First-principles data

According to HSE06 + spin-orbit coupling, tetragonal VTaAg6S8 (P-4m2, #115) has a undoped conductivity over relaxation time (900 K) of 0.00016 ×10¹⁸ per Ω m s.
At the HSE06 + spin-orbit coupling level, monoclinic AlCuTe2 (Pm, #6) shows a undoped conductivity over relaxation time (best conducting, 600 K) of 1.5e-05 ×10¹⁸ per Ω m s, a undoped conductivity over relaxation time (best conducting, 900 K) of 0.0021 ×10¹⁸ per Ω m s, a undoped conductivity over relaxation time (second, 600 K) of 1.1e-05 ×10¹⁸ per Ω m s, a undoped conductivity over relaxation time (second, 900 K) of 0.0017 ×10¹⁸ per Ω m s, a undoped conductivity over relaxation time (third, 600 K) of 7.2e-06 ×10¹⁸ per Ω m s and a undoped conductivity over relaxation time (third, 900 K) of 0.0011 ×10¹⁸ per Ω m s.
At the HSE06 + spin-orbit coupling level, triclinic FeSi4P4 (P1, #1) shows a undoped conductivity over relaxation time (best conducting, 900 K) of 0.00026 ×10¹⁸ per Ω m s, a undoped conductivity over relaxation time (second, 900 K) of 0.00012 ×10¹⁸ per Ω m s and a undoped conductivity over relaxation time (third, 900 K) of 7.7e-05 ×10¹⁸ per Ω m s.
According to r²SCAN + spin-orbit coupling, triclinic Cs2PSe5 (P-1, #2) has a undoped conductivity over relaxation time (900 K) of 0.00017 ×10¹⁸ per Ω m s.
According to HSE06, tetragonal PrTeCl (P4/nmm, #129) has a undoped conductivity over relaxation time (a, 600 K) of 0.00041 ×10¹⁸ per Ω m s, a undoped conductivity over relaxation time (a, 900 K) of 0.019 ×10¹⁸ per Ω m s, a undoped conductivity over relaxation time (c, 600 K) of 9.8e-05 ×10¹⁸ per Ω m s and a undoped conductivity over relaxation time (c, 900 K) of 0.0048 ×10¹⁸ per Ω m s.
At the r²SCAN + spin-orbit coupling level, tetragonal HfMgN2 (I4_1/amd, #141) shows a undoped conductivity over relaxation time (a, 600 K) of 0.00010 ×10¹⁸ per Ω m s, a undoped conductivity over relaxation time (a, 900 K) of 0.0076 ×10¹⁸ per Ω m s, a undoped conductivity over relaxation time (c, 600 K) of 3.1e-05 ×10¹⁸ per Ω m s and a undoped conductivity over relaxation time (c, 900 K) of 0.0023 ×10¹⁸ per Ω m s.
At the r²SCAN + spin-orbit coupling level, orthorhombic PdK2Se2 (Immm, #71) (remark: The undoped crystal's own electrons and holes change the coefficient by 10 μV/K or more up to 10¹⁹ per cm³ at 900 K, and the second set's often at heavier doping and lower temperature too. Those values, of which some even have their sign reversed, hang on the gap, and on giving electrons and holes the same relaxation time. r2SCAN usually makes a gap too narrow. HSE06 gives these bands a gap of 1.62 eV) shows a undoped conductivity over relaxation time (600 K) of 0.0011 ×10¹⁸ per Ω m s and a undoped conductivity over relaxation time (900 K) of 0.057 ×10¹⁸ per Ω m s.
According to HSE06 + spin-orbit coupling, AgGa3As2Se2 (P-4m2) has a undoped conductivity over relaxation time (600 K) of 0.00063 ×10¹⁸ per Ω m s and a undoped conductivity over relaxation time (900 K) of 0.022 ×10¹⁸ per Ω m s.
At the r²SCAN + spin-orbit coupling level, ZrGeTe (P4/nmm) (remark: The undoped crystal's own electrons and holes change the coefficient by 10 μV/K or more up to 10²¹ per cm³ at 300 K, up to 10²¹ at 600 K and up to 10²¹ at 900 K, and the second set's often at heavier doping and lower temperature too. Those values, of which some even have their sign reversed, hang on the overlap, and on giving electrons and holes the same relaxation time. r2SCAN can close a real gap. HSE06 gives these bands no gap) shows a undoped conductivity over relaxation time (300 K) of 230 ×10¹⁸ per Ω m s, a undoped conductivity over relaxation time (600 K) of 220 ×10¹⁸ per Ω m s and a undoped conductivity over relaxation time (900 K) of 220 ×10¹⁸ per Ω m s.
At the HSE06 + spin-orbit coupling level, monoclinic Pt2AgS4 (P2/m, #10) shows a undoped conductivity over relaxation time (600 K) of 0.00012 ×10¹⁸ per Ω m s and a undoped conductivity over relaxation time (900 K) of 0.0082 ×10¹⁸ per Ω m s.
At the HSE06 + spin-orbit coupling level, monoclinic HgAg2SiTe3Se (Cm, #8) shows a undoped conductivity over relaxation time (600 K) of 0.00094 ×10¹⁸ per Ω m s and a undoped conductivity over relaxation time (900 K) of 0.029 ×10¹⁸ per Ω m s.
At the HSE06 + spin-orbit coupling level, tetragonal ordered Mg0.2Hg0.8Se (I-4m2, #119) shows a undoped conductivity over relaxation time (a, 300 K) of 0.0027 ×10¹⁸ per Ω m s, a undoped conductivity over relaxation time (a, 600 K) of 0.16 ×10¹⁸ per Ω m s, a undoped conductivity over relaxation time (a, 900 K) of 0.72 ×10¹⁸ per Ω m s, a undoped conductivity over relaxation time (c, 300 K) of 0.0020 ×10¹⁸ per Ω m s, a undoped conductivity over relaxation time (c, 600 K) of 0.12 ×10¹⁸ per Ω m s and a undoped conductivity over relaxation time (c, 900 K) of 0.54 ×10¹⁸ per Ω m s.